juangodoyite Na2CuC2O6 (P21/c) / PBEsol / maximum local spin moment 0.589 μB